a-InGaZnO₄ at a low density of 4.75 g/cm³, O atom (bonded to 2 Ga and 1 Zn at 1.86 to 1.91 Å), melt-quench model no. 3, without defects by LAK on r2SCAN geometries (remark: such values missed their lab check; a learned potential made the glass) -> quadrupole coupling C_Q of ¹⁷O 4.28 MHz